Ba3Sr4O7 (No. 71), substitutional La impurity at the Ba site, lattice site 2a (0 0 0), growth environment most favourable for its incorporation
functional: r2SCAN with HSE06 band edges
remark: further charges may be stable
formation energy with Fermi level in mid gap: -1.75 eV

scheelite lutetium niobate, Lu antisite on the Nb site, under the most favorable growth conditions for the defect
functional: r2SCAN with HSE06 band edges
formation energy with Fermi level in mid gap: 0.44 eV